{"formula": "(110) monoclinic Pt₅B₂ surface", "sg": "C2/c, no. 15", "case": "9.0 Å thick layer", "xc": "LDA", "work function [eV]": 5.37}
{"formula": "MgCdSe2", "sg": "R-3m", "case": "(11-20) surface, 5.9 Å film", "xc": "PBEsol", "work function [eV]": 4.60}
{"formula": "CaAg2In", "sg": "P63/mmc", "case": "(10-10) surface, 8.2 Å film", "xc": "HSE06", "work function [eV]": 3.36}
{"formula": "(0001) hexagonal Ni₂Sn₃ surface", "sg": "P6₃/mmc, no. 194", "case": "18.5 Å thick layer", "xc": "r²SCAN", "work function [eV]": 4.02}
{"formula": "(100) triclinic Au₄InSi surface", "sg": "P1̄, no. 2", "case": "8.9 Å thick layer", "xc": "SG4", "remark": "doubtful: the cells may differ in a second way, such as a distortion that only some of them made, so their differences needn't come from the stated change", "work function [eV]": 4.64}
{"formula": "(110) tetragonal Y₃ScAg₂ surface", "sg": "P4/mmm, no. 123", "case": "7.5 Å thick layer", "xc": "HSE03", "work function [eV]": 3.09}
{"formula": "(110) triclinic HfZr₄N surface", "sg": "P1̄, no. 2", "case": "3.7 Å thick layer", "xc": "r²SCAN", "work function [eV]": 3.43}
{"formula": "MoRu₂", "case": "film with its surfaces parallel to the (0001) planes, thickness t ≈ 13 Å", "xc": "vdW-DF3-opt1", "work function [eV]": 4.89}
{"formula": "(100) tetragonal Zr₂WGe₂ surface", "sg": "P4/mbm, no. 127", "case": "6.8 Å thick layer", "xc": "r²SCAN", "work function [eV]": 3.97}
{"formula": "(110) tetragonal Mg₂Zr₂Ti surface", "sg": "I4/mmm, no. 139", "case": "4.3 Å thick layer", "xc": "LDA", "work function [eV]": 3.85}
{"formula": "WPt2", "sg": "Cmcm", "case": "(001) surface, 6.8 Å film", "xc": "HSE06", "work function [eV]": 5.33}
{"formula": "(100) orthorhombic BaMg₂Ga₆ surface", "sg": "Immm, no. 71", "case": "4.3 Å thick layer", "xc": "AM05", "work function [eV]": 2.58}
{"formula": "TiMo8", "sg": "I4/mmm", "case": "(100) surface, 9.4 Å film", "xc": "HSE06", "work function [eV]": 4.06}
{"formula": "(112̄0) rhombohedral MgTi₂C surface", "sg": "R3̄m, no. 166", "case": "6.1 Å thick layer", "xc": "HSE06", "work function [eV]": 3.33}
{"formula": "(010) orthorhombic CaMg₅Cu₂ surface", "sg": "Immm, no. 71", "case": "12.3 Å thick layer", "xc": "PBEsol", "work function [eV]": 3.39}
{"formula": "(010) orthorhombic HfZrVN₃ surface", "sg": "Imm2, no. 44", "case": "8.9 Å thick layer", "xc": "mBEEF", "work function [eV]": 2.22}